DFT (PBE) predicts that a (010)-oriented Mg2SnO4 surface in Pbam, orthorhombic (14.7 Å film) has an electron affinity of 3.63 eV.

LAK predicts that a (010)-oriented InGaAlP3 surface in Cm, monoclinic (8.0 Å film) has an electron affinity of 3.90 eV.